Computed values

Au5Ag3 (Pmm2) was studied in r2SCAN, where its lightness (L*) equals 91, its CIE a* equals 1, its CIE b* equals 36 and its metric chroma C*ab equals 36.
Cu2PtSc (I4/mmm) was studied in r2SCAN, where its plasma frequency ωp equals 5.26 eV, its root-mean-square Fermi velocity equals 6.11 ×10⁵ m/s, its ρλ equals 12.0 ×10⁻¹⁶ Ω m², its min. plasma freq. equals 4.77 eV, its largest principal plasma frequency equals 5.49 eV and its resistivity scaling figure of merit ρλ for the best axis equals 11.0 ×10⁻¹⁶ Ω m².
Ti6ZnN4 (Cmcm) was studied in r2SCAN, where its Zn 3d orbital occupancy per atom equals 9.9, its mean energy of the filled zinc 3d states measured from the Fermi level equals -7.58 eV, its Ti 3d orbital occupancy per atom equals 2.7, its mean energy of the filled titanium 3d states measured from the Fermi level equals -2.90 eV, its N 2p orbital occupancy per atom equals 4.2 and its mean energy of the filled nitrogen 2p states measured from the Fermi level equals -5.48 eV.
In4CuPdSr2 (Amm2) was studied in r2SCAN, where its shear modulus equals 26.5 GPa, its modulus of elasticity equals 67.3 GPa, its Poisson's ratio equals 0.27, its D_calc equals 6.76 g cm⁻³, its K equals 45.3 GPa and its universal anisotropy index A^U equals 0.87.